Computed values

[PBEsol] C11b MoSi2, under uniaxial strain of -2.4% in the [001] direction: calculated energy gap = 0.00 eV